crystal, space group, theory, mixing energy relative to HfS2 and SnS2 in the P-3m1 structure [meV per atom]
Hf3SnS8, P-3m1, r2SCAN+D3(BJ)-ATM, 45.96